Task: estimate the r²SCAN result for La2Ti2O7 (space group Cmc21).
Answer: energy of formation -3.63 eV/atom

Q: What does r²SCAN give for La3Rh4Cu4 (space group Immm)?
A: The energy of formation is -0.37 eV/atom.

In experiments on LuPt (Pnma), the formation enthalpy is -236.8 kJ/mol (298 K, high temperature calorimetry).
Task: estimate the r2SCAN+rVV10 result for LuPt (space group Pm-3m).
Answer: energy of formation -1.33 eV/atom

Task: estimate the r²SCAN result for ScGa(PO4)2 (space group I-4m2).
Answer: energy of formation -2.62 eV/atom